Crystal  Space group  Method  Remark  Result
WMo2Se2S4  P3m1  r²SCAN+rVV10  has imaginary modes  most imaginary phonon frequency -11 cm-1; highest phonon frequency 466 cm-1
AgPO2F2  C2/c  r2SCAN meta-GGA  has imaginary modes  most imaginary phonon frequency -20 cm-1; highest phonon frequency 1270 cm-1
Na2La2Ti3O10  I4/mmm  r2SCAN meta-GGA  has imaginary modes  most imaginary phonon frequency -198 cm-1; highest phonon frequency 923 cm-1; highest longitudinal phonon frequency at gamma 922 cm-1
V2Y5O12  P-1, no. 2  r²SCAN+U  has imaginary modes  most imaginary phonon frequency -330 cm-1; highest phonon frequency 759 cm-1
CuLaBaSe3  Cmcm, no. 63  r²SCAN+rVV10  has imaginary modes  most imaginary phonon frequency -19 cm-1; highest phonon frequency 222 cm-1; highest longitudinal phonon frequency at gamma 222 cm-1
SnAu2SrS4  I222, no. 23  r²SCAN+rVV10  has imaginary modes  most imaginary phonon frequency -30 cm-1; highest phonon frequency 355 cm-1; highest longitudinal phonon frequency at gamma 355 cm-1
Y5Mo2O12  C2  r²SCAN+U  has imaginary modes  most imaginary phonon frequency -237 cm-1; highest phonon frequency 797 cm-1; highest longitudinal phonon frequency at gamma 796 cm-1
SrYGaS4  P21/m  r2SCAN meta-GGA  has imaginary modes  most imaginary phonon frequency -82 cm-1; highest phonon frequency 423 cm-1; highest longitudinal phonon frequency at gamma 423 cm-1
Y2Ba9Si6O24  R-3, no. 148  r2SCAN meta-GGA  has imaginary modes  most imaginary phonon frequency -22 cm-1; highest phonon frequency 1061 cm-1; highest longitudinal phonon frequency at gamma 1060 cm-1
monoclinic barium iridate  C2/m, no. 12  r2SCAN meta-GGA  has imaginary modes  most imaginary phonon frequency -48 cm-1
V4Cu3S8  Cm, no. 8  r2SCAN meta-GGA  has imaginary modes  most imaginary phonon frequency -133 cm-1
HfBaGeO5  C2/c, no. 15  r2SCAN meta-GGA  has imaginary modes  most imaginary phonon frequency -13 cm-1; highest phonon frequency 859 cm-1
BiPtTeO6  P-31c  r2SCAN meta-GGA  has imaginary modes  most imaginary phonon frequency -273 cm-1
V3SrO8  C2/m, no. 12  r²SCAN+U  has imaginary modes  most imaginary phonon frequency -58 cm-1; highest phonon frequency 994 cm-1; highest longitudinal phonon frequency at gamma 985 cm-1
Fe2Sr3TeO9  P-3m1, no. 164  r²SCAN+U  has imaginary modes  most imaginary phonon frequency -112 cm-1; highest phonon frequency 786 cm-1
VZnF5  C2/c, no. 15  r²SCAN+U  has imaginary modes  most imaginary phonon frequency -36 cm-1; highest phonon frequency 710 cm-1; highest longitudinal phonon frequency at gamma 710 cm-1
huntite-type terbium iron borate  -  r²SCAN+U  has imaginary modes  most imaginary phonon frequency -45 cm-1; highest phonon frequency 1412 cm-1; highest longitudinal phonon frequency at gamma 1401 cm-1
V2SnO6  P-31m, no. 162  r2SCAN meta-GGA  has imaginary modes  most imaginary phonon frequency -445 cm-1
TiAlMgS4  Imma, no. 74  r2SCAN meta-GGA  has imaginary modes  most imaginary phonon frequency -88 cm-1
Ag2BaSiSe4  I-42m, no. 121  r²SCAN+rVV10  has imaginary modes  most imaginary phonon frequency -15 cm-1; highest phonon frequency 428 cm-1; highest longitudinal phonon frequency at gamma 428 cm-1
PdCu5Y2Ba4O14  Fmmm, no. 69  r2SCAN meta-GGA  has imaginary modes  most imaginary phonon frequency -158 cm-1
Ba3Rh2RuO9  R3m  r2SCAN meta-GGA  has imaginary modes  most imaginary phonon frequency -28 cm-1
ScCuBaTeSe2  Cmcm, no. 63  r²SCAN+rVV10  has imaginary modes  most imaginary phonon frequency -24 cm-1; highest phonon frequency 255 cm-1; highest longitudinal phonon frequency at gamma 255 cm-1
Ba2MnGaSe5  Cmc21  r²SCAN+rVV10  has imaginary modes  most imaginary phonon frequency -72 cm-1
IrY2O6  P4_2/mnm, no. 136  r2SCAN meta-GGA  has imaginary modes  most imaginary phonon frequency -41 cm-1; highest phonon frequency 765 cm-1
W2Sr3O9  R-3c, no. 167  r2SCAN meta-GGA  has imaginary modes  most imaginary phonon frequency -106 cm-1; highest phonon frequency 881 cm-1
TiPt2S6  C2/m, no. 12  r²SCAN+rVV10  has imaginary modes  most imaginary phonon frequency -170 cm-1; highest phonon frequency 367 cm-1; highest longitudinal phonon frequency at gamma 367 cm-1
AgYBaTeSe2  Cmcm, no. 63  r²SCAN+rVV10  has imaginary modes  most imaginary phonon frequency -24 cm-1; highest phonon frequency 202 cm-1; highest longitudinal phonon frequency at gamma 202 cm-1
Zr8Sc2O19  P-4m2, no. 115  r2SCAN meta-GGA  has imaginary modes  most imaginary phonon frequency -184 cm-1; highest phonon frequency 769 cm-1; highest longitudinal phonon frequency at gamma 738 cm-1
GaInFeF6  C2, no. 5  r²SCAN+U  has imaginary modes  most imaginary phonon frequency -61 cm-1; highest phonon frequency 520 cm-1; highest longitudinal phonon frequency at gamma 518 cm-1
TaSr5N4F2  Amm2, no. 38  r2SCAN meta-GGA  has imaginary modes  most imaginary phonon frequency -61 cm-1
tantalum pentoxide  Pmma, no. 51  r2SCAN meta-GGA  has imaginary modes  most imaginary phonon frequency -122 cm-1; highest phonon frequency 1007 cm-1; highest longitudinal phonon frequency at gamma 963 cm-1